First-principles data

Crystal & Case & Functional & Remark & Result \\
\hline
elementary step COOH* + * → CO* + OH* on Pt(111) & - & optB88-vdW//rev-vdW-DF2 & not checked against measurements & ΔE_rxn (species adsorbed separately) 0.14 eV \\
polar orthorhombic (Pca21) Hf0.5Zr0.5O2 with uncompensated vacancies on 3.12% of the O sites & (001) film at +2% biaxial strain, one quasi-random Hf16Zr16O62 cell & r²SCAN+rVV10 & - & V/N_cation 34.27 Å^3; average polar anion displacement relative to the fluorite structure 0.289 angstrom; (σ_xx + σ_yy)/2 with z along the plane normal, tensile positive 8.4 GPa \\
wurtzite Al0.67Sc0.33N with Lu on 16.7% of the cation sites & stress-free, one quasi-random Al24Sc16Lu8N48 cell & DFT (r2SCAN) & - & open-circuit longitudinal sound velocity along the c axis 6.87 km s⁻¹ \\
fluorinated rutile GeO2(110), with 5.6 terminal F and 5.6 bridging F per nm² & etch step *GeF2 + HF(g) → *GeF2-F + H (on 1 O) (HF splitting its H-F bond), at a site with one Ge that starts bonded to O at 1.84, O at 1.84, O at 1.86, O at 1.86, F at 1.92 and F at 1.92 Å, 1.07 nm² cell & r²SCAN+rVV10 & sensitive to the slab's thickness & highest occupied level of the slab relative to the vacuum level before reaction -9.76 eV; pre-reaction lowest unoccupied energy level of the slab with respect to vacuum -7.01 eV \\
carbon-depositing step CH₃C* → CH₃* + C* on mixed aluminum/rhodium-terminated RhAl(110) & - & rev-vdW-DF2 & - & d(C–C) at the saddle point for the bond being cleaved 2.13 angstrom; imaginary frequency of the transition state (magnitude, rigid slab) 365 cm-1; net Bader charge of the adsorbate at the transition state -1.50 e; ZPE difference between transition state and initial state -0.06 eV \\
overall reaction WBr₅(g) + (9/2) SiH₃CH₃(g) = WSi₂(s) + (5/2) SiBr₂(g) + (27/4) H₂(g) + (9/2) CH₃(g) & - & rev-vdW-DF2 & this method missed its lab check, putting depositions too far uphill & ΔE_el for the reaction 8.98 eV; Gibbs free energy change at 200 °C for gaseous reactants and products each at 1 bar 3.07 eV; Gibbs free energy change at 300 °C for gaseous reactants and products each at 1 bar 2.02 eV; Gibbs free energy change at 400 °C for gaseous reactants and products each at 1 bar 0.95 eV \\
amorphous multicomponent oxide with In, Ga and Zn cations in a mole ratio of 1:4:1 & O atom (bonded to 3 Ga; 2.60 Å from the defect) at interstitial H (charge -1; as H on metal; nearest metals Ga at 1.5 Å, Zn at 1.7 Å, Ga at 2.9 Å, Ga at 3.3 Å and Ga at 3.4 Å) & DFT (r2SCAN) & not checked against measurements; a learned potential made the glass; usually not the lowest form at this charge; without the cell's charged background, about 0.2 eV higher per unit of positive charge; with the core hole its sign may differ & initial-state contribution to the O 1s binding energy shift from the average over O atoms in the defect-free film 0.13 eV; initial-state oxygen 1s core-electron binding energy minus that of the same atom without the defect 0.01 eV \\
single W adatom on one-layer WSe₂ & - & HSE06+D3(BJ)//r²SCAN+rVV10 & the same calculation in r2SCAN+rVV10 missed its lab check on metal adatoms; the adatom is metastable, as it's lower once it enters or rearranges the surface & adsorption energy relative to the free atom (negative = bound) -1.387 eV \\